strontium dithionate (space group R3, no. 146) was studied in r2SCAN and r2SCAN+rVV10, where its max. EO coefficient rij equals 2.51 pm/V, its largest product of the cubed refractive index and the Pockels coefficient equals 8.11 pm/V and its highest n³r normalized by the relative permittivity in the field direction equals 2.11 pm/V.
TlCd(NO2)3 (space group R3) was studied in r²SCAN, where its max. EO coefficient rij equals 5.21 pm/V, its largest product of the cubed refractive index and the Pockels coefficient equals 31.1 pm/V and its highest n³r normalized by the relative permittivity in the field direction equals 2.89 pm/V.
Within r2SCAN and r2SCAN+rVV10, Ag2CuVTe4 (space group P-42m, no. 111) is found to have a max. EO coefficient rij of 0.41 pm/V, a largest product of the cubed refractive index and the Pockels coefficient of 11.3 pm/V and a highest n³r normalized by the relative permittivity in the field direction of 1.16 pm/V.
Bi(TeO3)F (space group Pca21, no. 29) was studied in r²SCAN, where its max. EO coefficient rij equals 12.2 pm/V, its largest product of the cubed refractive index and the Pockels coefficient equals 126 pm/V and its highest n³r normalized by the relative permittivity in the field direction equals 2.36 pm/V.
K3WO(SH)S3 (space group Pmn21, no. 31) was studied in r2SCAN and r2SCAN+rVV10, where its max. EO coefficient rij equals 1.75 pm/V, its largest product of the cubed refractive index and the Pockels coefficient equals 11.4 pm/V and its highest n³r normalized by the relative permittivity in the field direction equals 1.97 pm/V.
AgCuAl2Te4 (space group I-4, no. 82) was studied in r2SCAN and r2SCAN+rVV10, where its max. EO coefficient rij equals 3.46 pm/V, its largest product of the cubed refractive index and the Pockels coefficient equals 80.7 pm/V and its highest n³r normalized by the relative permittivity in the field direction equals 8.25 pm/V.
Within r2SCAN and r2SCAN+rVV10, GaAlSb2 (space group I-42d, no. 122) is found to have a max. EO coefficient rij of 3.46 pm/V, a largest product of the cubed refractive index and the Pockels coefficient of 147 pm/V and a highest n³r normalized by the relative permittivity in the field direction of 10.9 pm/V.
Within r2SCAN and r2SCAN+rVV10, GeAsP (space group P21, no. 4) is found to have a max. EO coefficient rij of 2.66 pm/V, a largest product of the cubed refractive index and the Pockels coefficient of 110 pm/V and a highest n³r normalized by the relative permittivity in the field direction of 8.13 pm/V.
Within r²SCAN, cesium iodate (space group Pmn21, no. 31) is found to have a max. EO coefficient rij of 4.20 pm/V, a largest product of the cubed refractive index and the Pockels coefficient of 23.6 pm/V and a highest n³r normalized by the relative permittivity in the field direction of 3.71 pm/V.
Ba2WMoO8 (space group I-4, no. 82) was studied in r²SCAN, where its max. EO coefficient rij equals 0.09 pm/V, its largest product of the cubed refractive index and the Pockels coefficient equals 0.55 pm/V and its highest n³r normalized by the relative permittivity in the field direction equals 0.07 pm/V.
Within r²SCAN, Dy3WO6(BO3) (space group P63) is found to have a max. EO coefficient rij of 1.69 pm/V, a largest product of the cubed refractive index and the Pockels coefficient of 14.5 pm/V and a highest n³r normalized by the relative permittivity in the field direction of 0.92 pm/V.
SbO(AsO4) (space group P212121) was studied in r²SCAN, where its max. EO coefficient rij equals 0.57 pm/V, its largest product of the cubed refractive index and the Pockels coefficient equals 3.21 pm/V and its highest n³r normalized by the relative permittivity in the field direction equals 0.44 pm/V.
Cu3VTe3S (space group R3m, no. 160) was studied in r²SCAN, where its max. EO coefficient rij equals 1.16 pm/V, its largest product of the cubed refractive index and the Pockels coefficient equals 33.0 pm/V and its highest n³r normalized by the relative permittivity in the field direction equals 3.24 pm/V.
Within r²SCAN, Zn2SnSiN4 (space group Pmn21, no. 31) is found to have a max. EO coefficient rij of 0.60 pm/V, a largest product of the cubed refractive index and the Pockels coefficient of 8.09 pm/V and a highest n³r normalized by the relative permittivity in the field direction of 0.73 pm/V.
Within r2SCAN and r2SCAN+rVV10, MgGaAlTe2Se2 (space group C2, no. 5) is found to have a max. EO coefficient rij of 4.08 pm/V, a largest product of the cubed refractive index and the Pockels coefficient of 63.9 pm/V and a highest n³r normalized by the relative permittivity in the field direction of 7.35 pm/V.
Within r²SCAN, Na3MoO3F3 (space group R3, no. 146) is found to have a max. EO coefficient rij of 3.56 pm/V, a largest product of the cubed refractive index and the Pockels coefficient of 12.1 pm/V and a highest n³r normalized by the relative permittivity in the field direction of 2.02 pm/V.